Calculated properties

TASK run on near-interfacial oxygen vacancy in the SiO2/Si(111) system, 2-coordinated site (all Si) in amorphous SiO2, 2.2 Å away from interface 2 (remark: one site in one model; one charge is only metastable; its rebonding leaves an atom further out short of a bond; the same calculation in HSE06 missed its lab check) finished: +2/0 trap level above the silicon valence band edge = -0.66 eV
r2SCAN meta-GGA run on interstitial H near the interface of HfSiO4 on Si(001), 0.6 Å into the Si from interface 1, the upper (001) face of Si against HfSiO4, bonded to 1 O at charge +1, bonded to 2 Hf at charge -1 (remark: one site in one model; one charge is only metastable; its depth differs with its charge; the same calculation in HSE06 missed its lab check) finished: +1/0 trap level above the silicon valence band edge = 1.51 eV, +1/-1 trap level above the silicon valence band edge = 0.85 eV